Calculated properties

| Crystal | Space group | Functional | Remark | Magnetization M [μ_B/atom] |
|---|---|---|---|---|
| Sc2MoO6 | P321 | r²SCAN | - | 0.00 |
| Ag16Mg8Ga7AlF56 | C2/m | r²SCAN | - | 0.00 |
| TiSn2O6 | Cmmm | r²SCAN | - | 0.00 |
| Sr8Cu7CdF32 | Immm | r2SCAN+U | the magnetic order is undecided | 0.02 |
| Y6WO12 | R-3 | HSEsol | - | 0.00 |
| rock-salt InN | Fm-3m | r2SCAN+rVV10 | - | 0.00 |
| La2RuN3 | Immm | r²SCAN | - | 0.00 |
| BiZr4Te3 | Pmmn | r2SCAN+D4 | - | 0.00 |
| BaPd2Al3 | P6/mmm | r2SCAN+rVV10 | - | 0.00 |
| cubic antiperovskite Ca3GeO | Pm-3m | r²SCAN | - | 0.00 |
| Ir6ZnAl5 | Cmmm | r²SCAN | - | 0.00 |
| CaLaMgTaO6 | Pc | r²SCAN | - | 0.00 |